Relaxed structures from a DFT study of a Ga vacancy near the interface of Al2O3 on As-terminated In0.5Ga0.5As(001)

They can include metastable forms and reference structures, such as a clean host or a free molecule. Learned potentials proposed many of the starting structures, and made any amorphous part.

A periodic cell (Al58As56Ga23H4In24O81, net moment 1 μB), relaxed in r2SCAN:
246
Lattice="11.849 0 0 0 11.7451 0 -0.5169 -0.4714 31.2563" pbc="T T T"
As 0.916 0.758 0.21
As 7.938 2.074 0.229
As 4.136 4.74 0.218
As 8.096 7.756 0.248
As 10.631 4.868 0.422
H 5.248 5.759 0.413
As 0.657 6.532 0.518
As 3.438 9.367 0.628
As 9.571 9.718 0.652
In 11.782 2.774 1.575
In 5.756 8.742 1.58
Ga 2.619 11.486 1.613
In 5.702 2.96 1.709
Ga 8.498 0.023 1.77
Ga 2.607 5.744 1.922
Ga 8.978 5.972 1.878
In 11.659 8.639 1.914
As 4.065 1.337 3.039
As 10.055 1.415 3.132
As 7.358 4.448 3.138
As 4.149 7.223 3.218
As 7.215 10.204 3.233
As 1.385 4.15 3.316
As 1.361 10.168 3.328
As 10.096 7.319 3.544
Ga 8.656 2.863 4.611
In 5.615 -0.048 4.674
Ga 2.805 2.769 4.716
In 5.674 5.745 4.731
Ga 2.765 8.676 4.716
In 11.55 11.653 4.708
In 11.682 5.675 4.811
Ga 8.61 8.789 4.807
As 7.274 1.405 6.118
As 1.365 1.349 6.168
As 4.111 4.256 6.22
As 9.974 4.271 6.198
As 1.398 7.232 6.212
As 7.23 7.274 6.202
As 4.075 10.197 6.184
As 9.986 10.228 6.251
Ga 8.612 5.794 7.645
Ga 2.707 -0.099 7.663
Ga 8.611 -0.039 7.662
In 5.71 2.813 7.694
In 11.61 2.819 7.661
Ga 2.729 5.764 7.673
In 5.657 8.746 7.699
In 11.609 8.702 7.675
As 9.977 1.393 9.149
As 1.339 4.314 9.133
As 7.258 4.345 9.147
As 4.056 7.257 9.148
As 9.966 7.252 9.132
As 1.339 10.21 9.141
As 7.254 10.243 9.148
As 4.086 1.35 9.154
In 11.59 -0.068 10.621
Ga 2.725 2.855 10.592
Ga 8.617 2.877 10.61
In 11.524 5.737 10.605
In 5.621 5.78 10.635
Ga 2.697 8.745 10.615
Ga 8.604 8.755 10.608
In 5.68 -0.075 10.694
As 1.271 7.26 11.993
As 1.314 1.464 12.068
As 7.234 1.491 12.147
As 4.037 4.304 12.127
As 9.955 4.269 12.138
As 7.205 7.284 12.065
As 4.093 10.171 12.138
As 9.973 10.237 12.082
Ga 2.671 -0.03 13.471
Ga 8.676 0.049 13.55
Ga 2.569 5.803 13.491
Ga 8.499 5.751 13.507
In 11.538 8.685 13.506
In -0.22 2.902 13.673
In 5.688 2.981 13.723
In 5.654 8.664 13.69
As 1.332 10.229 14.838
As 9.854 7.198 14.9
As 7.344 10.304 14.94
As 3.964 7.089 15.016
As 4.049 1.373 15.107
As 1.365 4.37 15.138
As 10.079 1.396 15.187
As 7.157 4.535 15.265
Ga 2.785 8.849 16.303
In 11.468 5.831 16.428
Ga 8.64 8.753 16.386
In 5.6 -0.229 16.483
Ga 8.645 2.99 16.492
In -0.23 11.437 16.607
As 2.573 2.3 16.897
In 5.08 5.53 16.953
As 6.46 7.882 17.487
As 0.677 7.982 17.531
H 8.325 0.385 17.773
As 7.25 1.446 17.81
As 2.085 0.128 17.867
As 4.622 9.562 17.93
As 10.541 9.43 17.967
As 10.045 4.487 18.223
Al 3.138 3.91 19.03
H 0.988 7.65 18.977
O 1.528 4.615 19.579
O 9.646 -0.21 19.686
Al -0.053 3.728 19.786
O 6.976 5.841 19.758
Al 6.985 7.818 19.839
O 0.085 1.935 19.881
Al 8.723 5.687 19.933
Al 1.658 1.009 20.04
O 7.018 9.59 20.146
Al 7.49 1.741 20.232
O 2.896 2.438 20.228
O 3.933 5.06 20.335
O 4.563 0.294 20.381
Al 10.462 1.07 20.439
O 8.838 7.462 20.353
O 9.179 2.337 20.486
Al 8.4 10.658 20.458
Al 5.69 10.767 20.601
O 6.06 2.769 20.675
Al 4.481 1.907 20.801
Al 5.547 5.696 20.76
O 7.186 0.137 20.938
Al 2.253 5.749 20.871
O 5.535 7.46 21.027
O 1.232 -0.065 21.349
O 2.744 7.43 21.322
O 11.249 3.815 21.539
O 0.471 6.344 21.466
O 8.822 4.955 21.579
Al 9.92 8.231 21.597
O -0.215 8.858 21.769
O 9.219 9.866 21.817
Al 9.393 3.318 21.972
Al 4.227 8.257 21.955
O 4.818 9.97 21.998
O 10.56 0.75 22.227
O 6.28 5.114 22.335
Al 1.182 7.798 22.268
Al 0.73 10.369 22.331
Al 6.182 3.328 22.421
O 2.084 4.774 22.404
O 4.366 2.662 22.475
Al 0.267 4.988 22.548
O 7.811 2.545 22.57
Al 2.785 3.308 22.941
Al 7.966 5.894 22.87
O 9.344 7.16 22.938
O 2.026 9.348 22.943
Al 9.795 10.86 23.152
Al -0.37 1.861 23.275
O 1.301 2.485 23.345
Al 4.835 10.953 23.536
O 10.139 2.993 23.629
O 5.928 0.749 23.685
O 4.166 7.684 23.677
O -0.388 10.686 23.763
O 8.527 0.02 23.96
Al 7.519 1.469 23.953
O 1.303 7.26 23.99
O 3.585 0.499 24.11
O -0.336 5.15 24.248
O 7.142 7.062 24.172
O 6.132 3.151 24.264
O 8.348 4.842 24.343
O 6.186 10.022 24.349
Al 4.691 1.909 24.442
Al 2.643 8.534 24.495
O 9.107 9.434 24.486
Al 8.863 7.713 24.569
O 3.298 3.315 24.678
Al 5.459 7.179 24.754
O 3.811 9.944 24.813
Al 10.008 4.296 24.851
Al 7.776 10.447 24.929
O -0.005 1.355 24.952
Al 6.729 4.602 25.086
Al 1.517 2.345 25.249
Al -0.109 -0.332 25.346
O 5.179 5.481 25.267
Al 0.855 6.104 25.253
Al 3.061 -0.329 25.65
O 7.932 1.653 25.757
Al 3.678 4.631 25.851
O 2.493 5.861 25.908
O 9.613 6.944 25.907
O 1.387 10.719 25.896
Al 5.374 9.84 25.961
O 2.499 1.271 26.277
O 4.989 1.939 26.252
O 0.974 3.626 26.268
O 5.381 8.083 26.29
O 2.26 8.401 26.255
O 10.35 0.013 26.442
O 9.896 3.447 26.401
Al 9.567 1.649 26.553
O 7.167 10.253 26.567
O 6.854 4.06 26.735
Al 6.605 2.294 26.752
O 0.326 6.7 26.838
O 4.45 11.078 26.86
Al 10.618 7.521 27.206
O 11.177 9.226 27.224
Al 1.172 9.524 27.292
Al 2.162 6.954 27.438
Al 3.53 2.015 27.536
O 3.554 3.836 27.462
Al 1.115 3.634 27.997
Al 5.234 7.598 28.024
Al 10.663 10.801 27.958
O 3.862 6.494 28.202
Al 7.733 9.997 28.234
O 9.412 1.913 28.322
Al 9.719 3.691 28.256
Al 6.784 4.821 28.334
O 8.441 8.438 28.34
O 0.501 11.103 28.347
O 6.938 1.993 28.415
O 6.615 6.557 28.404
O 1.887 2.11 28.616
O 1.811 8.423 28.611
Al 4.782 11.188 28.631
O 11.365 4.076 28.701
O 8.495 4.893 28.733
O 1.692 5.281 28.693
O 9.09 11.095 28.699
O 10.377 6.734 28.803
O 4.722 9.128 28.772
O 4.492 1.311 28.886
Al 3.643 4.878 28.984
O 6.581 11.139 28.992
Al 8.469 6.84 29.081
Al 8.04 0.782 29.197
O 5.458 4.074 29.217
O 3.003 11.021 29.168
Al 1.574 0.434 29.34
Al -0.079 5.704 29.379
Al 3.075 9.257 29.568
Al 5.707 2.328 29.692
H 9.489 9.467 30.485

A periodic cell (Al58As56Ga23H4In24O81, net moment 1 μB), relaxed in r2SCAN:
246
Lattice="11.849 0 0 0 11.7451 0 -0.5169 -0.4714 31.2563" pbc="T T T"
As 7.945 2.073 0.196
As 4.181 4.779 0.244
As 0.942 0.767 0.256
H 5.299 5.807 0.335
As 8.145 7.801 0.264
As 10.816 5.029 0.448
As 0.837 6.707 0.538
As 9.651 9.759 0.633
As 3.51 9.421 0.653
In 0.048 2.858 1.556
In 5.845 8.808 1.576
Ga 2.711 11.551 1.62
In 5.794 3.035 1.711
Ga 8.584 0.083 1.753
Ga 9.077 6.063 1.877
In 11.752 8.751 1.945
Ga 2.724 5.838 1.96
As 4.178 1.397 3.034
As 10.159 1.495 3.104
As 7.484 4.513 3.122
As 4.281 7.302 3.237
As 7.323 10.265 3.225
As 1.498 4.219 3.314
As 1.481 10.254 3.359
As 10.21 7.39 3.548
Ga 8.785 2.936 4.605
In 5.746 0.03 4.669
In 11.676 0.022 4.706
Ga 2.936 2.838 4.701
In 5.83 5.829 4.73
Ga 2.9 8.757 4.729
In -0.039 5.752 4.808
Ga 8.734 8.87 4.802
As 7.413 1.478 6.11
As 1.513 1.438 6.173
As 4.263 4.319 6.19
As 10.114 4.343 6.196
As 1.542 7.298 6.206
As 7.382 7.35 6.209
As 4.228 10.273 6.191
As 10.128 10.309 6.228
Ga 8.77 0.041 7.646
Ga 2.896 5.823 7.644
Ga 8.775 5.878 7.648
Ga 2.865 -0.016 7.66
In -0.076 2.92 7.665
In 5.863 2.898 7.684
In -0.085 8.793 7.651
In 5.823 8.83 7.707
As 10.161 1.458 9.12
As 1.512 4.413 9.139
As 7.429 4.415 9.136
As 4.224 7.304 9.117
As 10.147 7.339 9.127
As 1.502 10.284 9.122
As 7.441 10.32 9.147
As 4.252 1.435 9.153
In -0.084 0.007 10.613
Ga 2.877 2.926 10.591
Ga 8.824 2.953 10.573
In -0.113 5.873 10.618
In 5.803 5.858 10.619
Ga 2.868 8.792 10.558
Ga 8.82 8.855 10.616
In 5.877 0.02 10.679
As 1.431 7.431 12.047
As 7.419 7.359 12.027
As 4.273 10.204 12.04
As 1.489 1.514 12.076
As 7.51 1.535 12.11
As 10.196 4.335 12.087
As 4.215 4.374 12.108
As 10.201 10.32 12.13
Ga 2.89 -0.031 13.393
Ga 2.755 5.901 13.426
Ga 8.786 5.856 13.421
Ga 8.954 0.158 13.62
In 5.905 2.977 13.611
In 5.9 8.814 13.604
In -0.101 2.901 13.692
In -0.062 8.894 13.683
As 4.295 1.313 14.869
As 4.131 7.29 14.88
As 10.059 7.306 14.918
As 7.57 10.387 14.941
As 1.441 4.549 15.057
As 7.476 4.533 15.055
As 1.586 10.476 15.065
As 10.398 1.382 15.363
As 2.729 2.705 16.259
Ga 2.975 8.898 16.338
In 5.769 -0.17 16.416
Ga 8.945 8.928 16.402
Ga 8.847 3.001 16.452
In 5.618 5.841 16.456
In 11.551 5.914 16.524
In 0.458 -0.11 17.239
As 6.696 8.028 17.505
As 4.545 3.651 17.55
As 0.893 8.014 17.587
As 7.365 1.49 17.732
H 8.473 0.454 17.766
As 4.81 9.623 17.926
As 10.798 9.497 18.074
As 10.01 4.547 18.236
H 1.269 7.669 19.015
Al 2.95 3.877 19.263
O 1.366 4.581 19.711
O 9.541 11.443 19.722
Al 1.427 0.858 19.775
O -0.081 1.894 19.841
Al -0.205 3.683 19.837
O 6.832 5.805 19.767
Al 8.593 5.638 19.943
Al 6.887 7.759 19.896
O 2.696 2.253 20.083
Al 7.368 1.698 20.162
O 6.917 9.505 20.249
O 4.413 0.206 20.28
O 8.719 7.397 20.394
Al 10.334 1.005 20.457
O 9.054 2.277 20.498
O 3.767 5.034 20.478
Al 8.273 10.606 20.501
Al 5.55 10.693 20.538
Al 4.323 1.821 20.703
O 5.93 2.679 20.66
Al 5.411 5.649 20.802
O 7.04 0.097 20.863
Al 2.094 5.735 20.982
O 5.393 7.413 21.038
O 1.067 -0.217 21.117
O 2.598 7.411 21.377
O 0.333 6.311 21.544
O 11.114 3.748 21.584
O 8.69 4.894 21.58
Al 9.806 8.174 21.621
O -0.343 8.814 21.798
O 9.105 9.809 21.85
Al 9.249 3.253 21.991
Al 4.1 8.224 21.979
O 4.684 9.937 21.988
O 10.46 0.716 22.244
O 6.158 5.041 22.344
Al 1.042 7.776 22.331
Al 0.618 10.336 22.27
O 4.188 2.599 22.389
Al 6.029 3.24 22.398
O 1.921 4.706 22.482
O 7.679 2.496 22.588
Al 0.111 4.937 22.592
Al 7.846 5.839 22.878
Al 2.65 3.232 22.974
O 9.247 7.088 22.96
O 1.894 9.334 22.97
Al 9.702 10.793 23.174
Al 11.337 1.827 23.319
O 1.184 2.373 23.385
Al 4.73 10.899 23.535
O 5.81 0.697 23.677
O 9.998 2.954 23.658
O 4.05 7.643 23.694
O 11.384 10.676 23.746
Al 7.407 1.399 23.945
O 8.415 -0.05 23.953
O 1.182 7.238 24.041
O 3.474 0.44 24.12
O 5.968 3.096 24.246
O 7.033 7.024 24.165
O 11.388 5.106 24.288
O 6.084 9.969 24.349
O 8.213 4.793 24.351
Al 4.575 1.842 24.468
Al 2.525 8.503 24.525
O 9.024 9.371 24.506
Al 8.768 7.646 24.588
O 3.201 3.249 24.687
Al 5.35 7.129 24.758
O 3.712 9.892 24.825
Al 9.871 4.27 24.872
Al 7.679 10.377 24.933
O -0.174 1.332 25.019
Al 6.592 4.53 25.073
Al 1.394 2.282 25.283
O 5.065 5.432 25.268
Al 0.75 6.049 25.284
Al -0.21 11.36 25.352
Al 2.962 -0.385 25.665
O 7.838 1.605 25.737
Al 3.567 4.577 25.858
O 2.393 5.814 25.926
O 9.521 6.871 25.926
O 1.284 10.67 25.912
Al 5.277 9.784 25.967
O 2.4 1.216 26.29
O 4.897 1.876 26.267
O 0.886 3.585 26.284
O 5.29 8.025 26.296
O 2.17 8.361 26.291
O 10.228 -0.087 26.433
O 9.786 3.398 26.401
Al 9.492 1.584 26.518
O 7.071 10.19 26.571
Al 6.517 2.237 26.749
O 6.755 4.005 26.725
O 0.236 6.647 26.866
O 4.365 11.031 26.86
Al 10.525 7.453 27.237
O 11.091 9.157 27.252
Al 1.08 9.476 27.325
O 3.468 3.783 27.467
Al 2.057 6.904 27.469
Al 3.44 1.964 27.551
Al 1.02 3.586 28.016
Al 5.144 7.537 28.028
Al 10.563 10.733 27.959
Al 9.622 3.62 28.234
O 3.765 6.442 28.215
Al 7.643 9.932 28.238
O 9.334 1.837 28.293
Al 6.698 4.763 28.331
O 8.365 8.375 28.325
O 6.86 1.928 28.404
O 6.529 6.501 28.432
O 0.393 11.06 28.366
O 1.804 2.06 28.62
O 1.726 8.377 28.646
Al 4.701 11.138 28.63
O 11.261 3.998 28.703
O 1.602 5.196 28.739
O 9 11.026 28.708
O 8.405 4.813 28.755
O 10.282 6.664 28.835
O 4.646 9.076 28.763
O 4.411 1.257 28.901
Al 3.542 4.826 28.994
O 6.498 11.084 28.995
Al 8.39 6.789 29.098
O 2.91 10.966 29.137
Al 7.967 0.724 29.18
O 5.378 4.004 29.203
Al 1.493 0.385 29.338
Al -0.23 5.596 29.489
Al 3.006 9.211 29.571
Al 5.642 2.271 29.688
H 9.591 9.458 30.465

A periodic cell (Al58As56Ga23H4In24O81, charge +1), relaxed in r2SCAN:
246
Lattice="11.849 0 0 0 11.7451 0 -0.5169 -0.4714 31.2563" pbc="T T T"
As 0.923 0.763 0.236
As 7.943 2.082 0.242
As 4.143 4.748 0.228
As 8.112 7.767 0.267
As 10.665 4.894 0.426
H 5.253 5.774 0.396
As 0.689 6.556 0.513
As 3.467 9.386 0.65
As 9.594 9.73 0.649
In 11.814 2.801 1.572
In 5.794 8.762 1.569
Ga 2.654 11.509 1.611
In 5.727 2.982 1.695
Ga 8.524 0.041 1.76
Ga 2.632 5.768 1.923
Ga 9.01 5.989 1.879
In 11.695 8.663 1.894
As 4.107 1.355 3.028
As 10.085 1.436 3.12
As 7.393 4.461 3.123
As 4.186 7.244 3.208
As 7.251 10.22 3.228
As 1.419 4.174 3.317
As 1.398 10.184 3.317
As 10.139 7.343 3.53
Ga 8.692 2.883 4.588
In 11.592 -0.07 4.676
In 5.661 -0.022 4.656
Ga 2.852 2.785 4.685
In 5.722 5.767 4.701
Ga 2.808 8.698 4.694
In 11.725 5.712 4.795
Ga 8.659 8.813 4.782
As 1.42 1.362 6.133
As 7.322 1.425 6.106
As 4.168 4.267 6.184
As 10.024 4.29 6.169
As 1.442 7.268 6.201
As 7.288 7.285 6.17
As 4.121 10.219 6.161
As 10.04 10.249 6.224
Ga 2.761 -0.073 7.627
Ga 8.678 -0.017 7.624
In 11.662 2.828 7.605
Ga 2.784 5.769 7.604
Ga 8.679 5.819 7.601
In 5.724 8.769 7.642
In 5.757 2.834 7.669
In 11.668 8.757 7.662
As 4.131 1.367 9.135
As 10.059 1.401 9.113
As 1.405 4.318 9.069
As 7.354 4.34 9.106
As 4.115 7.26 9.064
As 10.036 7.271 9.095
As 1.375 10.299 9.142
As 7.328 10.253 9.093
Ga 2.724 2.841 10.545
In 11.573 5.701 10.52
In 5.721 5.809 10.518
Ga 2.772 8.776 10.476
In 5.766 -0.061 10.621
Ga 8.727 2.875 10.573
Ga 8.691 8.788 10.55
In 11.668 0.053 10.688
As 1.295 7.314 11.861
As 4.171 4.242 12.016
As 7.273 7.305 11.974
As 4.151 10.157 12.005
As 7.36 1.454 12.082
As 10.085 4.241 12.112
As 10.067 10.245 12.053
As 1.338 1.635 12.212
Ga 2.971 6.065 13.011
Ga 2.733 -0.072 13.323
Ga 8.612 5.769 13.343
Ga 8.803 0.052 13.542
In 11.599 8.689 13.504
In 5.796 2.881 13.644
In 5.768 8.743 13.566
In -0.128 3.194 14.016
As 9.916 7.144 14.825
As 1.411 10.239 14.782
As 4.197 1.161 14.875
As 4.028 7.124 14.864
As 7.457 10.288 14.926
As 7.382 4.414 15.074
As 10.196 1.379 15.238
In 11.528 5.452 16.048
Ga 2.797 8.802 16.214
Ga 8.758 8.708 16.33
As 2.619 2.307 16.389
In 5.491 5.636 16.482
In 5.683 11.452 16.473
Ga 8.736 2.927 16.574
In -0.097 11.393 16.64
As 0.735 7.687 17.257
As 6.529 7.881 17.484
As 4.454 3.388 17.642
As 2.224 0.312 17.811
H 8.446 0.345 17.81
As 7.309 1.352 17.823
As 4.594 9.5 17.839
As 10.711 9.257 17.899
As 10.025 4.537 18.195
H 1.098 7.308 18.681
Al 3.008 3.902 19.422
O 1.414 4.622 19.734
O 9.676 11.43 19.712
Al -0.168 3.718 19.829
O 6.878 5.849 19.794
O 0.019 1.924 19.89
Al 8.636 5.672 19.943
Al 6.921 7.811 19.881
Al 1.588 1.013 20.048
O 6.961 9.595 20.135
O 4.573 0.293 20.329
Al 7.46 1.725 20.255
O 8.766 7.45 20.381
Al 10.431 1.009 20.472
O 9.153 2.288 20.506
O 2.772 2.414 20.506
O 3.839 5.122 20.5
Al 8.377 10.629 20.481
O 6.05 2.757 20.708
Al 5.69 10.79 20.679
Al 4.472 1.892 20.806
Al 5.482 5.721 20.854
O 7.188 0.123 20.983
Al 2.14 5.81 21.006
O 5.466 7.489 21.066
O 1.149 -0.146 21.26
O 2.654 7.48 21.39
O 11.163 3.821 21.567
O 8.747 4.926 21.58
O 0.397 6.36 21.571
Al 9.86 8.203 21.637
O -0.292 8.861 21.825
O 9.142 9.828 21.859
Al 9.347 3.292 21.995
Al 4.156 8.285 22.006
O 4.771 9.995 22.032
O 10.525 0.718 22.257
O 6.236 5.106 22.384
Al 1.098 7.823 22.366
Al 0.661 10.373 22.353
O 4.364 2.641 22.501
Al 6.156 3.311 22.457
O 2.003 4.752 22.483
O 7.78 2.521 22.6
Al 0.191 4.962 22.606
Al 2.724 3.236 22.891
Al 7.928 5.87 22.902
O 9.298 7.128 22.97
O 1.953 9.371 23.009
Al 9.738 10.804 23.207
Al 11.415 1.821 23.334
O 1.244 2.42 23.345
Al 4.799 10.948 23.591
O 5.892 0.731 23.717
O 10.095 2.974 23.659
O 4.114 7.688 23.711
O 11.417 10.693 23.803
O 8.484 -0.003 23.995
Al 7.483 1.452 23.99
O 3.543 0.489 24.132
O 1.243 7.273 24.068
O 7.098 7.039 24.204
O 6.11 3.132 24.297
O -0.393 5.138 24.298
O 8.311 4.824 24.367
O 6.147 10 24.383
Al 4.648 1.905 24.457
O 9.063 9.412 24.512
Al 8.818 7.688 24.605
Al 2.589 8.54 24.555
O 3.239 3.287 24.664
Al 5.408 7.164 24.781
Al 9.961 4.273 24.889
O 3.774 9.937 24.851
O -0.052 1.356 25.015
Al 7.734 10.429 24.97
Al 6.686 4.596 25.109
Al 1.492 2.343 25.257
O 5.129 5.46 25.274
Al 0.816 6.07 25.307
Al -0.143 -0.339 25.393
Al 3.023 -0.333 25.682
O 7.9 1.638 25.788
Al 3.622 4.606 25.846
O 2.468 5.864 25.936
O 9.576 6.932 25.942
O 1.354 10.708 25.931
Al 5.335 9.823 26.002
O 2.461 1.267 26.298
O 4.951 1.938 26.269
O 0.957 3.642 26.268
O 5.344 8.064 26.316
O 2.237 8.402 26.313
O 9.86 3.428 26.434
O 10.305 -0.011 26.475
Al 9.533 1.631 26.587
O 7.127 10.234 26.604
Al 6.568 2.292 26.768
O 6.824 4.057 26.755
O 0.295 6.682 26.889
O 4.423 11.081 26.883
Al 10.585 7.513 27.238
O 11.147 9.214 27.258
Al 1.14 9.519 27.34
O 3.519 3.827 27.469
Al 2.138 6.946 27.477
Al 3.5 2.008 27.553
Al 1.092 3.629 28.004
Al 10.625 10.785 27.992
Al 5.208 7.586 28.051
O 3.836 6.49 28.238
Al 9.69 3.677 28.287
Al 7.697 9.986 28.271
O 9.383 1.899 28.357
O 6.906 1.983 28.43
Al 6.758 4.813 28.355
O 6.591 6.549 28.434
O 8.414 8.43 28.364
O 0.463 11.096 28.378
O 1.856 2.105 28.628
O 11.341 4.07 28.707
O 1.673 5.267 28.712
O 1.775 8.412 28.659
O 9.055 11.083 28.732
Al 4.753 11.187 28.654
O 8.466 4.878 28.764
O 10.342 6.725 28.833
O 4.7 9.124 28.785
O 4.459 1.307 28.909
Al 3.618 4.866 28.993
O 6.549 11.137 29.024
Al 8.443 6.831 29.103
Al 8.009 0.776 29.215
O 5.428 4.063 29.226
O 2.971 11.011 29.177
Al 1.547 0.431 29.353
Al -0.102 5.699 29.382
Al 3.055 9.25 29.586
Al 5.679 2.321 29.705
H 9.505 9.461 30.478

A periodic cell (Al58As56Ga23H4In24O81, charge +1), relaxed in r2SCAN:
246
Lattice="11.849 0 0 0 11.7451 0 -0.5169 -0.4714 31.2563" pbc="T T T"
As 7.95 2.071 0.212
As 4.178 4.774 0.248
As 0.935 0.758 0.257
H 5.295 5.802 0.348
As 8.143 7.794 0.269
As 10.792 5.008 0.45
As 0.814 6.68 0.541
As 9.645 9.752 0.638
As 3.506 9.414 0.657
In 0.036 2.846 1.555
In 5.843 8.8 1.57
Ga 2.704 11.543 1.618
In 5.787 3.025 1.709
Ga 8.577 0.073 1.755
Ga 9.07 6.051 1.884
In 11.746 8.738 1.938
Ga 2.713 5.825 1.957
As 4.168 1.392 3.034
As 10.151 1.483 3.107
As 7.472 4.503 3.125
As 4.272 7.293 3.231
As 7.315 10.253 3.227
As 1.49 4.205 3.313
As 1.472 10.241 3.355
As 10.203 7.383 3.55
Ga 8.775 2.925 4.597
In 5.735 0.021 4.658
In 11.666 0.006 4.698
Ga 2.925 2.829 4.7
In 5.817 5.821 4.723
Ga 2.892 8.745 4.718
In -0.046 5.74 4.797
Ga 8.726 8.86 4.799
As 7.402 1.466 6.104
As 1.502 1.422 6.172
As 4.252 4.316 6.192
As 10.106 4.333 6.188
As 1.535 7.285 6.197
As 7.373 7.338 6.207
As 4.216 10.264 6.182
As 10.119 10.298 6.229
Ga 2.854 -0.034 7.649
Ga 8.755 0.031 7.634
In -0.089 2.907 7.649
Ga 2.887 5.819 7.637
Ga 8.772 5.867 7.633
In -0.094 8.774 7.635
In 5.854 2.888 7.668
In 5.815 8.827 7.689
As 4.244 1.422 9.137
As 10.142 1.449 9.112
As 1.499 4.402 9.124
As 7.427 4.401 9.123
As 4.216 7.31 9.113
As 10.137 7.328 9.121
As 1.492 10.259 9.116
As 7.431 10.308 9.143
In -0.111 -0.022 10.578
Ga 2.865 2.912 10.554
Ga 8.807 2.939 10.564
In -0.122 5.858 10.598
In 5.815 5.866 10.582
Ga 2.858 8.783 10.561
Ga 8.811 8.843 10.603
In 5.865 0.012 10.66
As 1.462 1.496 12.027
As 1.424 7.402 12.046
As 7.418 7.351 12.028
As 4.259 10.216 12.044
As 7.497 1.517 12.113
As 10.18 4.328 12.079
As 4.229 4.364 12.052
As 10.186 10.303 12.128
Ga 2.836 -0.03 13.369
Ga 8.783 5.848 13.42
Ga 2.808 5.884 13.374
Ga 8.943 0.142 13.616
In -0.144 2.834 13.641
In 5.916 3.015 13.574
In 5.889 8.811 13.583
In -0.063 8.884 13.664
As 4.222 1.399 14.82
As 4.125 7.282 14.859
As 10.091 7.267 14.915
As 7.53 10.403 14.94
As 1.47 4.47 14.966
As 7.481 4.524 15.063
As 1.564 10.474 15.056
As 10.382 1.362 15.369
As 2.691 2.717 16.265
Ga 2.974 8.901 16.305
In 5.72 -0.11 16.429
In 5.633 5.863 16.425
Ga 8.928 8.911 16.383
Ga 8.842 2.986 16.47
In -0.25 5.864 16.54
In 0.427 -0.122 17.234
As 4.513 3.697 17.521
As 6.689 8.035 17.503
As 0.895 8.002 17.562
H 8.434 0.436 17.776
As 7.351 1.497 17.763
As 4.795 9.626 17.892
As 10.778 9.474 18.055
As 10.021 4.534 18.237
H 1.273 7.68 18.994
Al 2.971 3.897 19.294
O 9.56 -0.292 19.716
O 1.378 4.587 19.716
Al 1.429 0.86 19.775
O -0.067 1.903 19.844
O 6.837 5.822 19.762
Al -0.194 3.69 19.853
Al 8.598 5.652 19.948
Al 6.894 7.777 19.899
O 2.716 2.247 20.044
Al 7.378 1.716 20.209
O 6.925 9.53 20.227
O 4.442 0.207 20.266
O 8.726 7.413 20.387
Al 10.347 1.014 20.466
O 9.072 2.292 20.497
O 3.782 5.05 20.482
Al 8.294 10.618 20.502
Al 5.583 10.716 20.588
Al 4.327 1.815 20.712
O 5.923 2.69 20.659
Al 5.424 5.67 20.811
O 7.067 0.108 20.898
Al 2.1 5.748 20.996
O 5.405 7.435 21.039
O 1.078 -0.221 21.107
O 2.61 7.421 21.38
O 0.345 6.319 21.548
O 11.119 3.766 21.588
O 8.693 4.905 21.579
Al 9.815 8.18 21.626
O -0.335 8.821 21.797
O 9.113 9.813 21.849
Al 9.258 3.266 21.997
Al 4.108 8.237 21.992
O 4.7 9.95 22.005
O 10.474 0.727 22.246
O 6.163 5.051 22.343
Al 1.051 7.787 22.338
Al 0.624 10.345 22.276
O 4.179 2.606 22.381
Al 6.021 3.251 22.402
O 1.929 4.708 22.484
O 7.676 2.498 22.567
Al 0.119 4.948 22.603
Al 7.85 5.846 22.889
Al 2.652 3.239 22.999
O 9.252 7.096 22.96
O 1.903 9.342 22.973
Al 9.7 10.78 23.194
Al 11.336 1.83 23.338
O 1.184 2.38 23.402
Al 4.736 10.908 23.558
O 5.812 0.709 23.674
O 9.998 2.963 23.662
O 4.059 7.649 23.699
O 11.39 10.683 23.75
Al 7.411 1.411 23.945
O 8.42 -0.039 23.954
O 1.189 7.245 24.044
O 3.48 0.446 24.133
O 5.976 3.1 24.244
O 7.04 7.036 24.164
O 11.393 5.113 24.295
O 8.216 4.796 24.354
O 6.093 9.984 24.366
Al 4.583 1.845 24.488
Al 2.531 8.51 24.534
O 9.028 9.384 24.503
Al 8.772 7.657 24.591
O 3.216 3.254 24.699
Al 5.358 7.134 24.767
O 3.719 9.896 24.835
Al 9.876 4.279 24.883
Al 7.687 10.394 24.95
O -0.177 1.334 25.035
Al 6.598 4.529 25.085
Al 1.392 2.281 25.302
O 5.074 5.436 25.274
Al 0.755 6.059 25.293
Al -0.208 11.359 25.363
Al 2.968 -0.382 25.679
O 7.843 1.611 25.74
Al 3.575 4.584 25.871
O 2.398 5.819 25.93
O 9.528 6.879 25.923
O 1.289 10.672 25.915
Al 5.287 9.788 25.984
O 2.407 1.22 26.302
O 4.908 1.879 26.278
O 0.891 3.59 26.294
O 5.299 8.029 26.303
O 2.175 8.364 26.297
O 10.225 -0.089 26.438
O 9.792 3.403 26.408
Al 9.499 1.588 26.525
O 7.082 10.193 26.585
O 6.761 4.005 26.735
Al 6.528 2.236 26.764
O 0.239 6.653 26.874
O 4.372 11.036 26.871
Al 10.526 7.461 27.243
O 11.096 9.163 27.254
Al 1.084 9.479 27.332
O 3.474 3.787 27.476
Al 2.063 6.907 27.477
Al 3.447 1.968 27.565
Al 1.028 3.59 28.027
Al 5.152 7.54 28.037
Al 10.568 10.737 27.968
Al 9.63 3.623 28.246
O 3.773 6.445 28.219
O 9.342 1.84 28.3
Al 6.705 4.766 28.34
O 8.378 8.375 28.328
Al 7.652 9.933 28.253
O 6.869 1.93 28.419
O 6.537 6.505 28.437
O 0.4 11.064 28.367
O 1.811 2.064 28.631
Al 4.708 11.141 28.643
O 11.27 4.004 28.713
O 1.609 5.206 28.741
O 1.73 8.38 28.652
O 9.008 11.028 28.723
O 8.412 4.817 28.761
O 10.289 6.667 28.839
O 4.652 9.079 28.77
O 4.419 1.26 28.912
Al 3.552 4.83 29.002
O 6.505 11.085 29.008
Al 8.397 6.789 29.103
O 2.916 10.969 29.147
Al 7.976 0.725 29.193
O 5.385 4.007 29.212
Al 1.498 0.387 29.345
Al -0.213 5.609 29.479
Al 3.011 9.214 29.577
Al 5.648 2.275 29.699
H 9.58 9.455 30.471
